Simulation summary

According to DFT-HSE06, the V_Ga–Ge_Ga center in hexagonal GaN (charge -1, spin 1/2, about Cs symmetry, nucleus: Ga with 4 N at 1.95 to 1.96 Å, 2.94 Å from the atom with the most spin) has an e²qQ/h for ⁶⁹Ga of 4.19 MHz, an asymmetry parameter of the electric-field-gradient (EFG) tensor of 0.13, a Voronoi atomic spin population ρ of -0.002 electrons, a l = 0 projected spin population in the atom's PAW sphere of -0.001 electrons and a N_p↑ − N_p↓ in the atom's PAW sphere of -0.003 electrons. At the r2SCAN on HSE06 geometries level, interstitial C in β-Ga2O3 (C2/m) (charge +3, spin 1/2, about Cs symmetry, nucleus: Ga with 4 O at 1.79 to 1.97 Å, 2.4 Å from the atom with the most spin, mean of 2 alike) (remark: this charge is never the stable one) shows an e²qQ/h for ⁶⁹Ga of 41.5 MHz and a Voronoi atomic spin population ρ of 0.010 electrons. According to PBEsol on HSE06 geometries, Zn on Ga's site in InGaZnO4 (P2/m) (Ga and Zn ordered in rows, charge +1, spin 1, about Cs symmetry, nucleus: Ga with 5 O at 1.85 to 2.15 Å, 1.93 Å from the atom with the most spin, mean of 2 alike) (remark: the sign means little, as η is near 1) has an e²qQ/h for ⁶⁹Ga of 11.4 MHz. According to DFT-HSE06, the V_In–Ga_In center in bixbyite In2O3 (Ia-3) (charge 0, spin 1/2, on the In site with 6 O at a mean 2.19 Å and the In site with 6 O at a mean 2.19 Å, about C1 symmetry, nucleus: Ga with 5 O at 1.88 to 2.12 Å, part of the defect, 3.3 Å from the atom with the most spin) has an e²qQ/h for ⁶⁹Ga of -15.0 MHz, an asymmetry parameter of the electric-field-gradient (EFG) tensor of 0.26 and a Voronoi atomic spin population ρ of 0.000 electrons.